Calculated properties

r²SCAN+D4 run on LiBiO2 [P4mm] finished: hole mass (harmonic mean over directions) = 0.741 m_e
PBE+D3 run on BiI2 [I4/mmm] finished: density of states within about 0.2 eV of the Fermi level = 0.616 states/eV per atom, mean Fermi velocity = 4.987 10⁵ m/s
DFT-PBE run on Co3S4 [Fd-3m], +2.4% shear deformation between [110] and [001] finished: density of states within about 0.4 eV of the Fermi level = 0.664 states/eV per atom, energy relative to the unstrained cell = 1.299 meV/atom, shear stress = 1.234 GPa
DFT (LDA) run on Li2TeO3 [Cc], (100) in-plane biaxial strain of +1% finished: energy relative to the unstrained cell = 0.518 meV/atom, mean in-plane stress, positive in tension = 1.001 GPa